[HSE06 hybrid DFT] Si_Al near the a-Al2O3/a-SiO2 interface, 5-coordinated site (all O) in amorphous Al2O3, 4.9 Å away from interface 2 (remark: one site in one model): net spin moment (charge state +3) = 0.00 μB, length of the Si atom's shortest bond, to O (charge state +3) = 1.668 Å, intrinsic atomic orbital (IAO) charge of the Si atom (charge state +3) = 1.75 e
[RPBE on rescaled r2SCAN geometries] added fluorine atom in amorphous W2C, avg. over cells, w/o ZPE (remark: not checked against measurements; the search's rougher settings may have chosen the wrong site or path; the chain of hops may not join up in DFT; an unconverged hop may be higher; for H in metallic glasses such barriers are mostly above the measured ones; a learned potential made the glass): activation energy of permeation (per atom, from F2 gas) = 1.26 eV
[DFT (PBEsol)] Si/1T-PtSe2 monolayer (single adatom) (remark: the same calculation in r2SCAN+rVV10 missed its lab check on barriers; the adatom is metastable, as it's lower once it enters or rearranges the surface; it may sink or react before it hops): hopping diffusion barrier in the easiest direction = 1.100 eV
[rev-vdW-DF2] bond scission of adsorbed Ni(C2H5)Cl that gives NiCl* and C2H5* on the Al-terminated (10-11) surface of Ni2Al3 (remark: this method puts whole depositions too far uphill): reaction energy (each species adsorbed separately) = -0.37 eV
[DD-PBE0 on HSE06 geometries] o-hafnium oxide [Pca21], substitutional Sc on the Hf site next to substitutional Ta on the Hf site, charge -1, spin 1/2, about C1 symmetry, nucleus: Hf with 7 O at 2.04 to 2.25 Å, 3.51 Å from the atom with the most spin (remark: the electron may be partly the host's own): net spin on the atom (in its Voronoi cell) = 0.004 electrons
[rev-vdW-DF2] adsorbate-free Rh(111) surface, ordered monolayer of the alkyne C12H5F17 (R-C≡CH → RCC* + ½ H2, R = 1H,1H,2H,2H-perfluorodecyl), molecules packed at 2.68 per nm², 1 to a cell: number of gauche bonds in the tails = 0 per cell, mean number of bonds to the surface = 6 per molecule, mean bond length from the molecule's C to the surface's Rh = 2.17 Å
[r2SCAN-D4//ωB97X-D3(BJ)] gas-phase abstraction from SnCl2 by CH3 to form SnCl and CH3Cl (remark: the same calculation in ωB97M-V missed its lab check on activation energies; the saddle lies below the separated products): activation enthalpy at 298 K (from separated reactants, doublet path) = 49.3 kJ/mol
[r2SCAN+rVV10] (01-12) GaF3 at the fivefold site, ligand transfer F* + SOCl2 → Cl* + SOFCl, which hands Cl to a top Ga atom (originally bonded to 5 F), A = 2.01 nm² per surface cell: zero-point correction to the activation barrier (from the adsorbed state) = -0.02 eV, zero-point correction to the transition-state energy (relative to the separated reactants) = 0.02 eV, zero-point correction to the adsorption energy before reaction = 0.04 eV
[transition-state theory on PBEsol with r2SCAN+rVV10's prefactor] lone W adatom at a step of Pt(100) whose edge runs along a close-packed row (remark: the same calculation in r2SCAN+rVV10 missed its lab check on barriers; the adatom is metastable, as it's lower once it enters or rearranges the surface; the prefactor is assumed, and may be tenfold off): rate per path of hopping along the step's foot (25 °C) = 1.8e-08 s⁻¹, rate per path of hopping along the step's foot (100 °C) = 0.00022 s⁻¹, rate per path of hopping along the step's foot (250 °C) = 9.5 s⁻¹, rate per path of hopping along the step's foot (400 °C) = 3600 s⁻¹
[HSE06 hybrid DFT] V_Si near the nitrided SiO2/4H-SiC interface on the polar faces, 6.4 Å into the 4H-SiC from interface 2, the C face, (000-1), of 4H-SiC against nitrided SiO2, at a site bonded to 4 C, Fermi level at the VBM of 4H-SiC, against Si (remark: one site in one model; not checked against measurements): formation energy (charge -1) = 9.50 eV, formation energy (charge -2) = 11.85 eV, formation energy (charge -3) = 14.56 eV, formation energy (charge -4) = 17.72 eV
[HSE06 hybrid DFT] GaAs (gallium arsenide), antisite As on the Ga sublattice next to substitutional Be on the Ga site, ground-state configuration in each charge state: relaxation volume (charge -1, Fermi level at the valence band top) = -2.9 Å³, relaxation volume (charge -1, Fermi level at the conduction band bottom) = -21.7 Å³, slope of the formation energy with tensile biaxial strain in the (001) plane (charge -1, Fermi level at the valence band top, minimum over orientations) = 12 meV/%, slope of the formation energy with tensile biaxial strain in the (001) plane (charge -1, Fermi level at the valence band top, maximum over orientations) = 17 meV/%, slope of the formation energy with tensile strain under uniaxial stress along [110] (charge -1, Fermi level at the valence band top, minimum over orientations) = -2 meV/%, slope of the formation energy with tensile strain under uniaxial stress along [110] (charge -1, Fermi level at the valence band top, maximum over orientations) = 19 meV/%
[DFT (PBEsol)] tetragonal CuAl2 (copper dialuminide) [I4/mcm], randomly distributed Ag_Al substitutional defects, defect-to-lattice-site ratio 11.9:100, corresponding to 18% of the aluminum positions: shortest distance from Ag to the nearest Ag = 2.74 Å, shortest distance from Ag to the nearest Cu = 2.58 Å, shortest distance from Ag to the nearest Al = 2.61 Å, shortest distance from Cu to the nearest Cu = 2.34 Å, shortest distance from Cu to the nearest Al = 2.46 Å, shortest distance from Al to the nearest Al = 2.67 Å
[RPBE//rev-vdW-DF2] HCOO on Cl-precovered Ru(0001) (5.9 Cl/nm²), lateral cell area: 1.02 nm² (remark: the same calculation in rev-vdW-DF2 missed its lab check on clean surfaces): formation energy (against H2O(g), CH4(g) and H2(g)) = 1.93 eV, change in adsorption energy from the clean surface (positive if weaker) = 0.37 eV
[r2SCAN on HSE06 geometries] GaN (gallium nitride), substitutional Mg on the Ga site next to substitutional Mn on the Ga site, charge 0, spin 3/2, about Cs symmetry, nucleus: Mn with 4 N at 1.81 to 1.94 Å, part of the defect and with the most spin (remark: not checked against measurements): quadrupole coupling eQVzz/h of ⁵⁵Mn = 66.1 MHz
[r2SCAN+rVV10 with HSE06 band edges] rhombohedral Bi3SbTe6 [R-3m], interstitial Ru atom, chemically ordered alloy (remark: a lower state may be missing; a further charge may be stable; this method missed its lab check): highest stable charge = 2 e
[RPBE//rev-vdW-DF2] SiH4 adsorbed on Si-terminated IrSi(011) (axes b < a < c) precovered with 4.4 PF3 per nm², lateral cell area: 1.57 nm² (remark: the same calculation in rev-vdW-DF2 missed its lab check on clean surfaces): adsorption energy (negative if bound) = 0.14 eV